Relaxed structures from a DFT study of P on Ag's site at the 1/2⟨110⟩ edge dislocation in Ag (Fm-3m)

They can include metastable forms and reference structures, such as a clean host or a free molecule. Learned potentials proposed many of the starting structures, and made any amorphous part.

The defect in the dipole's cell (Ag743P), relaxed in PBEsol with the first 504 atoms held:
744
Lattice="44.7243 0 0 0.0742 28.0606 2.4825 0 0 9.93" pbc="T T T"
Ag 2.851 1.278 0.74
Ag 17.828 1.309 0.727
Ag 5.831 1.37 0.713
Ag 8.823 1.406 0.7
Ag 11.834 1.407 0.698
Ag 14.84 1.382 0.706
Ag 21.371 8.113 0.733
Ag 35.686 0.871 0.828
Ag 38.652 0.923 0.821
Ag 41.619 1.02 0.801
Ag 44.594 1.149 0.772
Ag 20.813 1.187 0.76
Ag 2.205 8.219 0.763
Ag 18.615 8.267 0.823
Ag 4.942 8.344 0.886
Ag 15.89 8.344 0.969
Ag 7.666 8.354 1.034
Ag 10.408 8.318 1.119
Ag 13.159 8.323 1.093
Ag 7.291 3.689 1.427
Ag 10.323 3.689 1.405
Ag 13.361 3.683 1.412
Ag 16.388 3.652 1.448
Ag 22.384 3.413 1.539
Ag 1.283 3.509 1.516
Ag 19.396 3.549 1.497
Ag 4.277 3.631 1.471
Ag 34.165 10.188 1.512
Ag 36.99 10.206 1.524
Ag 39.812 10.262 1.542
Ag 28.304 3.215 1.581
Ag 31.247 3.175 1.585
Ag 34.188 3.17 1.587
Ag 37.128 3.201 1.586
Ag 25.353 3.294 1.567
Ag 40.073 3.27 1.574
Ag 43.03 3.377 1.551
Ag 42.62 10.367 1.566
Ag 0.684 10.513 1.605
Ag 20.121 10.562 1.635
Ag 39.712 17.345 1.584
Ag 3.462 10.659 1.667
Ag 6.243 10.733 1.748
Ag 17.342 10.686 1.708
Ag 42.49 17.479 1.653
Ag 0.55 17.631 1.697
Ag 3.353 17.748 1.724
Ag 6.171 17.817 1.743
Ag 14.646 17.824 1.748
Ag 9.02 10.729 1.817
Ag 11.79 10.718 1.832
Ag 14.562 10.723 1.789
Ag 8.997 17.844 1.758
Ag 11.822 17.844 1.761
Ag 8.808 5.973 2.09
Ag 11.844 5.965 2.076
Ag 14.892 5.957 2.115
Ag 17.975 5.896 2.209
Ag 5.738 5.956 2.161
Ag 41.464 5.625 2.344
Ag 23.972 5.651 2.331
Ag 44.409 5.737 2.311
Ag 21.005 5.773 2.288
Ag 2.676 5.865 2.253
Ag 29.819 5.511 2.363
Ag 32.726 5.492 2.366
Ag 35.631 5.503 2.367
Ag 38.542 5.545 2.361
Ag 26.904 5.562 2.354
Ag 38.371 12.588 2.378
Ag 41.173 12.672 2.41
Ag 43.964 12.809 2.443
Ag 7.437 27.154 2.445
Ag 10.408 27.176 2.444
Ag 13.383 27.163 2.445
Ag 2.026 12.96 2.481
Ag 4.818 13.067 2.527
Ag 40.976 19.775 2.482
Ag 40.269 26.726 2.541
Ag 43.249 26.849 2.509
Ag 1.503 26.981 2.479
Ag 4.472 27.089 2.455
Ag 16.354 27.112 2.452
Ag 7.614 13.105 2.576
Ag 10.404 13.104 2.605
Ag 13.193 13.098 2.594
Ag 15.985 13.076 2.55
Ag 43.745 19.926 2.555
Ag 1.839 20.052 2.575
Ag 4.688 20.14 2.578
Ag 7.549 20.188 2.581
Ag 10.413 20.203 2.584
Ag 13.275 20.193 2.583
Ag 37.287 26.649 2.564
Ag 1.36 1.215 3.238
Ag 4.34 1.331 3.207
Ag 19.32 1.252 3.226
Ag 7.325 1.394 3.187
Ag 10.328 1.41 3.181
Ag 13.339 1.399 3.183
Ag 16.335 1.353 3.197
Ag 31.307 7.837 3.17
Ag 34.17 7.833 3.171
Ag 25.595 7.933 3.179
Ag 28.447 7.867 3.174
Ag 37.033 7.854 3.174
Ag 39.893 7.911 3.177
Ag 22.768 8.042 3.195
Ag 42.737 8.008 3.181
Ag 0.821 8.142 3.21
Ag 39.749 14.986 3.238
Ag 34.2 0.86 3.31
Ag 37.169 0.891 3.308
Ag 40.134 0.966 3.295
Ag 43.105 1.082 3.269
Ag 19.987 8.192 3.252
Ag 3.578 8.291 3.299
Ag 42.539 15.107 3.282
Ag 0.601 15.26 3.319
Ag 17.251 8.322 3.375
Ag 6.304 8.363 3.445
Ag 3.395 15.386 3.351
Ag 6.198 15.457 3.383
Ag 9.004 15.478 3.409
Ag 11.808 15.476 3.415
Ag 14.612 15.46 3.395
Ag 0.195 22.325 3.434
Ag 3.134 22.431 3.405
Ag 6.052 22.502 3.391
Ag 8.961 22.537 3.387
Ag 11.866 22.54 3.388
Ag 14.774 22.515 3.392
Ag 14.527 8.338 3.522
Ag 41.941 22.197 3.485
Ag 9.034 8.334 3.572
Ag 11.785 8.315 3.603
Ag 38.895 22.092 3.571
Ag 5.781 3.67 3.93
Ag 8.806 3.692 3.894
Ag 11.843 3.686 3.887
Ag 14.876 3.675 3.91
Ag 23.871 3.349 4.037
Ag 41.549 3.32 4.047
Ag 44.516 3.442 4.017
Ag 20.892 3.481 4.002
Ag 2.778 3.575 3.977
Ag 17.894 3.609 3.955
Ag 35.578 10.193 3.999
Ag 38.402 10.228 4.015
Ag 41.218 10.309 4.035
Ag 26.83 3.249 4.058
Ag 29.776 3.19 4.066
Ag 32.718 3.168 4.068
Ag 35.658 3.181 4.069
Ag 38.599 3.23 4.064
Ag 44.016 10.436 4.065
Ag 2.073 10.59 4.115
Ag 41.101 17.405 4.104
Ag 18.733 10.634 4.151
Ag 4.852 10.708 4.189
Ag 15.952 10.715 4.233
Ag 43.88 17.557 4.16
Ag 1.949 17.695 4.195
Ag 4.76 17.789 4.216
Ag 7.584 17.835 4.234
Ag 10.41 17.846 4.244
Ag 13.234 17.837 4.239
Ag 43.327 24.556 4.23
Ag 1.575 24.684 4.197
Ag 4.529 24.784 4.176
Ag 7.472 24.844 4.168
Ag 16.298 24.805 4.175
Ag 10.412 24.866 4.168
Ag 13.353 24.854 4.169
Ag 7.633 10.738 4.27
Ag 10.406 10.721 4.314
Ag 13.175 10.72 4.3
Ag 40.337 24.427 4.273
Ag 16.433 5.937 4.64
Ag 7.278 5.972 4.6
Ag 10.327 5.968 4.559
Ag 13.363 5.963 4.571
Ag 19.499 5.839 4.736
Ag 4.199 5.92 4.693
Ag 28.363 5.532 4.842
Ag 31.273 5.498 4.847
Ag 34.178 5.494 4.849
Ag 37.086 5.52 4.848
Ag 25.441 5.602 4.827
Ag 40.001 5.581 4.837
Ag 22.495 5.708 4.795
Ag 42.932 5.678 4.812
Ag 1.173 5.801 4.769
Ag 36.968 12.568 4.845
Ag 39.773 12.623 4.877
Ag 42.57 12.736 4.909
Ag 0.633 12.886 4.944
Ag 39.609 19.711 4.902
Ag 2.988 27.04 4.948
Ag 5.954 27.127 4.931
Ag 14.869 27.143 4.93
Ag 17.839 27.069 4.942
Ag 8.922 27.17 4.926
Ag 11.896 27.174 4.927
Ag 3.421 13.022 4.986
Ag 17.383 13.045 5.007
Ag 6.216 13.094 5.035
Ag 42.354 19.851 5.01
Ag 38.779 26.68 5.037
Ag 41.759 26.784 5.008
Ag 44.739 26.916 4.976
Ag 9.01 13.107 5.078
Ag 11.798 13.101 5.087
Ag 14.588 13.092 5.058
Ag 0.425 19.994 5.052
Ag 3.261 20.101 5.06
Ag 6.118 20.168 5.062
Ag 8.981 20.199 5.065
Ag 11.844 20.201 5.067
Ag 14.705 20.178 5.064
Ag 44.594 1.149 5.736
Ag 20.813 1.187 5.725
Ag 2.851 1.278 5.705
Ag 17.828 1.309 5.692
Ag 5.831 1.37 5.678
Ag 8.823 1.406 5.665
Ag 11.834 1.407 5.663
Ag 14.84 1.382 5.671
Ag 29.877 7.848 5.654
Ag 32.739 7.832 5.652
Ag 35.602 7.84 5.655
Ag 27.019 7.895 5.659
Ag 38.464 7.878 5.658
Ag 24.177 7.982 5.667
Ag 41.318 7.954 5.66
Ag 21.371 8.113 5.698
Ag 44.147 8.07 5.673
Ag 2.206 8.219 5.728
Ag 38.352 14.95 5.695
Ag 41.145 15.039 5.744
Ag 35.686 0.87 5.793
Ag 38.651 0.923 5.786
Ag 41.619 1.02 5.766
Ag 18.615 8.267 5.788
Ag 43.932 15.184 5.784
Ag 1.997 15.329 5.818
Ag 4.796 15.429 5.849
Ag 4.942 8.344 5.851
Ag 15.89 8.344 5.934
Ag 16.013 15.44 5.86
Ag 7.601 15.472 5.88
Ag 10.407 15.479 5.898
Ag 13.21 15.471 5.89
Ag 43.437 22.262 5.939
Ag 1.668 22.382 5.9
Ag 4.594 22.471 5.879
Ag 7.507 22.523 5.871
Ag 10.414 22.542 5.87
Ag 13.32 22.531 5.872
Ag 7.666 8.354 5.999
Ag 40.428 22.137 6.005
Ag 10.408 8.318 6.084
Ag 13.159 8.323 6.058
Ag 4.277 3.631 6.436
Ag 7.291 3.689 6.392
Ag 10.324 3.689 6.37
Ag 13.361 3.683 6.378
Ag 16.388 3.652 6.413
Ag 28.304 3.215 6.546
Ag 25.353 3.294 6.532
Ag 40.073 3.27 6.54
Ag 22.384 3.413 6.504
Ag 43.03 3.377 6.516
Ag 1.283 3.509 6.481
Ag 19.396 3.549 6.462
Ag 34.165 10.188 6.477
Ag 36.99 10.206 6.489
Ag 39.812 10.262 6.507
Ag 42.62 10.367 6.531
Ag 39.712 17.345 6.549
Ag 31.247 3.175 6.55
Ag 34.188 3.17 6.552
Ag 37.128 3.201 6.55
Ag 0.684 10.512 6.57
Ag 20.121 10.562 6.6
Ag 3.462 10.659 6.632
Ag 42.49 17.479 6.618
Ag 8.942 24.859 6.65
Ag 6.243 10.733 6.713
Ag 17.343 10.687 6.673
Ag 0.55 17.631 6.662
Ag 3.353 17.748 6.689
Ag 6.171 17.817 6.708
Ag 8.997 17.844 6.723
Ag 11.822 17.844 6.725
Ag 14.646 17.824 6.713
Ag 41.834 24.489 6.733
Ag 0.092 24.622 6.695
Ag 3.054 24.738 6.667
Ag 6.001 24.819 6.653
Ag 14.825 24.834 6.654
Ag 11.883 24.864 6.651
Ag 9.02 10.73 6.781
Ag 11.79 10.718 6.797
Ag 14.563 10.723 6.754
Ag 38.835 24.379 6.779
Ag 11.843 5.965 7.041
Ag 5.738 5.956 7.126
Ag 8.807 5.973 7.055
Ag 14.893 5.957 7.08
Ag 2.676 5.865 7.218
Ag 17.974 5.896 7.174
Ag 29.819 5.511 7.328
Ag 32.726 5.492 7.331
Ag 35.631 5.503 7.332
Ag 38.542 5.546 7.326
Ag 26.904 5.562 7.319
Ag 41.464 5.625 7.309
Ag 23.972 5.651 7.296
Ag 44.409 5.737 7.276
Ag 21.005 5.773 7.252
Ag 38.371 12.589 7.343
Ag 41.173 12.673 7.375
Ag 43.964 12.809 7.408
Ag 2.026 12.96 7.446
Ag 40.976 19.775 7.447
Ag 1.503 26.981 7.444
Ag 4.472 27.089 7.42
Ag 16.354 27.112 7.416
Ag 7.437 27.154 7.41
Ag 10.408 27.176 7.409
Ag 13.383 27.163 7.411
Ag 4.818 13.067 7.492
Ag 7.614 13.105 7.541
Ag 15.985 13.076 7.515
Ag 43.745 19.926 7.52
Ag 1.839 20.052 7.54
Ag 4.688 20.14 7.543
Ag 7.549 20.188 7.546
Ag 10.413 20.203 7.549
Ag 13.275 20.193 7.548
Ag 37.287 26.649 7.529
Ag 40.269 26.726 7.506
Ag 43.249 26.849 7.474
Ag 10.404 13.104 7.57
Ag 13.192 13.098 7.559
Ag 10.327 1.41 8.146
Ag 13.339 1.398 8.148
Ag 31.307 7.837 8.135
Ag 34.17 7.833 8.136
Ag 25.595 7.933 8.144
Ag 28.447 7.867 8.139
Ag 37.033 7.854 8.139
Ag 39.893 7.911 8.141
Ag 42.737 8.008 8.146
Ag 43.105 1.082 8.234
Ag 1.36 1.215 8.203
Ag 4.34 1.331 8.172
Ag 19.32 1.252 8.191
Ag 7.325 1.394 8.152
Ag 16.335 1.353 8.162
Ag 22.768 8.043 8.16
Ag 0.821 8.142 8.175
Ag 19.987 8.192 8.217
Ag 39.749 14.986 8.203
Ag 42.539 15.107 8.247
Ag 34.2 0.86 8.275
Ag 37.169 0.891 8.273
Ag 40.134 0.966 8.26
Ag 3.578 8.291 8.264
Ag 17.251 8.322 8.34
Ag 0.601 15.26 8.284
Ag 3.395 15.386 8.316
Ag 6.198 15.457 8.348
Ag 6.304 8.363 8.41
Ag 9.004 15.478 8.374
Ag 11.808 15.476 8.38
Ag 14.612 15.46 8.36
Ag 41.941 22.198 8.45
Ag 0.196 22.325 8.399
Ag 3.134 22.43 8.37
Ag 6.052 22.502 8.356
Ag 8.961 22.537 8.352
Ag 11.866 22.54 8.353
Ag 14.774 22.515 8.357
Ag 9.034 8.333 8.537
Ag 14.527 8.338 8.487
Ag 38.895 22.092 8.536
Ag 11.785 8.315 8.568
Ag 2.778 3.575 8.942
Ag 17.894 3.609 8.92
Ag 5.782 3.67 8.895
Ag 8.805 3.692 8.86
Ag 11.843 3.686 8.852
Ag 14.877 3.675 8.874
Ag 26.83 3.249 9.023
Ag 29.776 3.19 9.031
Ag 32.718 3.168 9.033
Ag 35.658 3.181 9.034
Ag 38.599 3.23 9.029
Ag 23.871 3.349 9.002
Ag 41.55 3.319 9.012
Ag 44.516 3.442 8.982
Ag 20.893 3.481 8.967
Ag 35.578 10.193 8.964
Ag 38.402 10.228 8.98
Ag 41.218 10.309 9
Ag 44.016 10.436 9.03
Ag 2.073 10.59 9.08
Ag 18.732 10.634 9.116
Ag 41.101 17.405 9.068
Ag 43.88 17.557 9.124
Ag 4.529 24.783 9.141
Ag 7.472 24.844 9.133
Ag 16.298 24.805 9.14
Ag 10.413 24.866 9.133
Ag 13.353 24.854 9.134
Ag 4.852 10.708 9.154
Ag 7.633 10.737 9.235
Ag 15.952 10.715 9.198
Ag 1.949 17.695 9.159
Ag 4.761 17.789 9.18
Ag 7.584 17.835 9.198
Ag 10.41 17.847 9.208
Ag 13.234 17.837 9.203
Ag 40.337 24.427 9.238
Ag 43.327 24.556 9.195
Ag 1.575 24.684 9.162
Ag 10.405 10.721 9.279
Ag 13.175 10.721 9.265
Ag 10.328 5.968 9.524
Ag 13.363 5.963 9.535
Ag 16.434 5.937 9.606
Ag 7.278 5.973 9.566
Ag 1.173 5.801 9.734
Ag 19.5 5.839 9.701
Ag 4.199 5.92 9.658
Ag 28.363 5.532 9.807
Ag 31.273 5.498 9.812
Ag 34.178 5.494 9.814
Ag 37.086 5.52 9.813
Ag 25.441 5.602 9.792
Ag 40.001 5.581 9.802
Ag 22.495 5.708 9.76
Ag 42.932 5.678 9.777
Ag 36.968 12.568 9.81
Ag 39.773 12.623 9.842
Ag 42.57 12.736 9.874
Ag 0.633 12.886 9.909
Ag 39.609 19.711 9.866
Ag 44.739 26.916 9.94
Ag 2.988 27.04 9.912
Ag 5.954 27.127 9.895
Ag 14.869 27.143 9.894
Ag 17.839 27.069 9.906
Ag 8.921 27.17 9.89
Ag 11.896 27.174 9.892
Ag 3.421 13.022 9.951
Ag 17.383 13.045 9.972
Ag 6.216 13.094 10
Ag 9.01 13.106 10.043
Ag 14.588 13.092 10.023
Ag 42.354 19.851 9.974
Ag 0.425 19.994 10.016
Ag 3.261 20.101 10.024
Ag 6.118 20.168 10.026
Ag 8.981 20.199 10.029
Ag 11.844 20.201 10.031
Ag 14.705 20.178 10.028
Ag 38.779 26.68 10.001
Ag 41.759 26.784 9.972
Ag 11.798 13.101 10.052
Ag 29.877 7.848 10.619
Ag 32.739 7.832 10.617
Ag 35.602 7.84 10.62
Ag 27.019 7.895 10.624
Ag 38.464 7.878 10.623
Ag 24.177 7.982 10.632
Ag 41.318 7.954 10.625
Ag 44.147 8.07 10.638
Ag 38.352 14.95 10.66
Ag 41.145 15.039 10.708
Ag 43.932 15.184 10.748
Ag 1.997 15.329 10.782
Ag 4.796 15.429 10.813
Ag 16.014 15.439 10.824
Ag 7.601 15.472 10.844
Ag 4.595 22.471 10.843
Ag 7.507 22.523 10.835
Ag 10.414 22.542 10.834
Ag 13.32 22.531 10.836
Ag 10.406 15.479 10.862
Ag 13.21 15.471 10.854
Ag 43.437 22.262 10.903
Ag 1.668 22.382 10.864
Ag 40.428 22.137 10.969
Ag 3.054 24.739 11.631
Ag 6.002 24.819 11.617
Ag 14.825 24.834 11.618
Ag 8.943 24.859 11.614
Ag 11.883 24.864 11.615
Ag 38.835 24.379 11.743
Ag 41.834 24.489 11.697
Ag 0.092 24.622 11.659
Ag 26.77 0.94 0.816
Ag 29.734 0.877 0.825
Ag 32.708 0.856 0.824
Ag 23.8 1.048 0.791
Ag 28.518 10.222 1.529
Ag 31.339 10.196 1.512
Ag 25.703 10.288 1.553
Ag 22.904 10.409 1.585
Ag 25.839 17.385 1.601
Ag 23.065 17.528 1.664
Ag 20.277 17.67 1.703
Ag 17.468 17.77 1.727
Ag 32.732 19.724 2.135
Ag 29.952 19.731 2.173
Ag 35.501 19.688 2.204
Ag 32.761 12.56 2.336
Ag 35.565 12.559 2.349
P 27.308 19.694 2.32
Ag 38.238 19.675 2.344
Ag 27.155 12.61 2.387
Ag 29.957 12.574 2.352
Ag 24.357 12.707 2.422
Ag 21.567 12.853 2.457
Ag 18.78 12.997 2.501
Ag 24.659 19.822 2.504
Ag 25.301 26.742 2.529
Ag 22.306 26.886 2.5
Ag 19.326 27.015 2.47
Ag 21.85 19.966 2.565
Ag 19.002 20.08 2.578
Ag 16.141 20.155 2.58
Ag 31.266 26.623 2.564
Ag 34.288 26.626 2.571
Ag 28.273 26.652 2.555
Ag 31.372 14.939 3.149
Ag 34.16 14.931 3.147
Ag 36.953 14.933 3.186
Ag 25.786 15.015 3.244
Ag 28.581 14.955 3.189
Ag 28.25 0.902 3.306
Ag 31.218 0.863 3.306
Ag 25.285 0.989 3.287
Ag 22.311 1.114 3.256
Ag 22.995 15.142 3.288
Ag 20.21 15.3 3.324
Ag 17.415 15.407 3.36
Ag 20.628 22.357 3.43
Ag 17.691 22.453 3.404
Ag 26.67 22.021 3.536
Ag 23.599 22.223 3.476
Ag 35.824 22.059 3.646
Ag 29.794 22.094 3.67
Ag 32.792 22.072 3.671
Ag 30.003 17.314 3.95
Ag 32.769 17.319 3.912
Ag 35.541 17.301 3.944
Ag 27.108 10.247 4.023
Ag 29.927 10.204 4.001
Ag 32.752 10.19 3.992
Ag 27.215 17.329 4.029
Ag 38.32 17.31 4.023
Ag 24.301 10.34 4.051
Ag 21.511 10.483 4.09
Ag 24.428 17.424 4.121
Ag 21.66 17.598 4.167
Ag 18.868 17.725 4.197
Ag 16.057 17.802 4.22
Ag 25.24 24.418 4.247
Ag 22.225 24.588 4.221
Ag 19.251 24.716 4.191
Ag 28.215 24.338 4.301
Ag 34.304 24.347 4.343
Ag 31.276 24.365 4.345
Ag 37.329 24.351 4.318
Ag 31.375 19.724 4.619
Ag 34.137 19.71 4.638
Ag 28.611 19.707 4.673
Ag 28.555 12.586 4.848
Ag 31.359 12.562 4.824
Ag 34.163 12.555 4.822
Ag 36.881 19.671 4.751
Ag 25.755 12.65 4.886
Ag 22.96 12.773 4.922
Ag 20.174 12.932 4.961
Ag 25.914 19.706 4.95
Ag 23.197 19.887 5.031
Ag 29.761 26.633 5.045
Ag 26.784 26.69 5.027
Ag 23.811 26.803 4.991
Ag 20.817 26.952 4.965
Ag 20.402 20.028 5.056
Ag 17.563 20.123 5.061
Ag 32.784 26.632 5.054
Ag 35.792 26.632 5.051
Ag 29.978 14.939 5.648
Ag 32.768 14.931 5.625
Ag 35.557 14.927 5.646
Ag 27.184 14.973 5.698
Ag 26.77 0.94 5.782
Ag 29.734 0.877 5.79
Ag 32.71 0.858 5.79
Ag 23.798 1.051 5.756
Ag 24.389 15.062 5.754
Ag 21.605 15.228 5.79
Ag 18.814 15.361 5.826
Ag 22.105 22.299 5.934
Ag 19.155 22.411 5.897
Ag 16.231 22.489 5.878
Ag 25.126 22.158 5.989
Ag 28.214 22.079 6.101
Ag 34.304 22.064 6.146
Ag 37.357 22.065 6.097
Ag 31.283 22.078 6.156
Ag 31.388 17.317 6.403
Ag 34.157 17.31 6.402
Ag 28.516 10.222 6.493
Ag 31.339 10.193 6.478
Ag 25.702 10.288 6.519
Ag 28.611 17.32 6.454
Ag 36.931 17.296 6.463
Ag 22.903 10.406 6.551
Ag 25.827 17.359 6.56
Ag 23.054 17.52 6.633
Ag 20.271 17.669 6.667
Ag 17.466 17.77 6.693
Ag 23.726 24.52 6.713
Ag 20.735 24.66 6.686
Ag 17.772 24.766 6.664
Ag 35.819 24.342 6.817
Ag 26.724 24.393 6.768
Ag 29.745 24.352 6.81
Ag 32.79 24.353 6.83
Ag 30.014 19.714 7.11
Ag 32.768 19.72 7.099
Ag 35.517 19.689 7.168
Ag 27.154 12.609 7.349
Ag 29.957 12.567 7.316
Ag 32.761 12.555 7.302
Ag 35.566 12.558 7.314
Ag 27.3 19.692 7.302
Ag 38.245 19.675 7.311
Ag 24.356 12.701 7.389
Ag 21.567 12.856 7.423
Ag 19.326 27.016 7.434
Ag 18.78 12.998 7.466
Ag 24.586 19.811 7.492
Ag 21.81 19.965 7.532
Ag 18.987 20.081 7.545
Ag 16.135 20.155 7.546
Ag 31.274 26.63 7.531
Ag 34.292 26.627 7.538
Ag 28.273 26.654 7.527
Ag 25.295 26.752 7.496
Ag 22.311 26.885 7.459
Ag 31.374 14.932 8.113
Ag 34.162 14.927 8.114
Ag 22.307 1.118 8.224
Ag 28.582 14.945 8.15
Ag 36.954 14.932 8.151
Ag 25.786 15.006 8.211
Ag 28.253 0.903 8.27
Ag 31.22 0.863 8.271
Ag 25.286 0.991 8.253
Ag 23 15.15 8.255
Ag 20.213 15.302 8.291
Ag 17.415 15.409 8.326
Ag 23.594 22.238 8.431
Ag 20.624 22.36 8.395
Ag 17.69 22.455 8.369
Ag 26.645 22.109 8.525
Ag 29.75 22.07 8.617
Ag 32.793 22.069 8.634
Ag 35.825 22.059 8.613
Ag 30.003 17.305 8.902
Ag 32.773 17.314 8.877
Ag 35.542 17.3 8.91
Ag 29.927 10.206 8.968
Ag 32.751 10.19 8.959
Ag 24.301 10.341 9.017
Ag 27.109 10.25 8.988
Ag 27.225 17.319 8.983
Ag 38.321 17.309 8.989
Ag 21.511 10.486 9.056
Ag 24.452 17.445 9.084
Ag 21.67 17.601 9.135
Ag 18.874 17.727 9.164
Ag 16.058 17.802 9.186
Ag 25.216 24.46 9.22
Ag 22.223 24.597 9.182
Ag 19.25 24.717 9.156
Ag 28.228 24.342 9.282
Ag 31.265 24.348 9.304
Ag 34.305 24.344 9.31
Ag 37.33 24.352 9.283
Ag 31.396 19.718 9.58
Ag 34.145 19.708 9.608
Ag 28.684 19.674 9.654
Ag 36.882 19.671 9.719
Ag 28.555 12.589 9.817
Ag 31.356 12.568 9.79
Ag 34.162 12.556 9.788
Ag 25.756 12.653 9.854
Ag 22.964 12.782 9.888
Ag 20.175 12.932 9.926
Ag 25.988 19.749 9.922
Ag 20.815 26.954 9.93
Ag 23.223 19.897 9.996
Ag 20.413 20.029 10.026
Ag 17.567 20.123 10.029
Ag 29.769 26.632 10.011
Ag 32.782 26.626 10.017
Ag 35.792 26.632 10.017
Ag 26.787 26.692 9.997
Ag 23.801 26.818 9.963
Ag 32.764 14.937 10.591
Ag 35.555 14.927 10.611
Ag 29.972 14.954 10.615
Ag 27.184 14.981 10.668
Ag 24.395 15.084 10.718
Ag 21.607 15.23 10.756
Ag 18.815 15.362 10.79
Ag 16.231 22.488 10.844
Ag 25.069 22.194 10.935
Ag 22.101 22.302 10.894
Ag 19.155 22.412 10.863
Ag 28.189 22.019 11.07
Ag 31.275 22.067 11.109
Ag 34.3 22.064 11.112
Ag 37.356 22.066 11.062
Ag 28.599 17.337 11.438
Ag 31.373 17.331 11.367
Ag 34.148 17.312 11.369
Ag 36.927 17.297 11.427
Ag 17.772 24.765 11.629
Ag 26.725 24.367 11.73
Ag 23.71 24.53 11.691
Ag 20.733 24.659 11.653
Ag 29.73 24.328 11.769
Ag 32.784 24.348 11.792
Ag 35.818 24.343 11.782
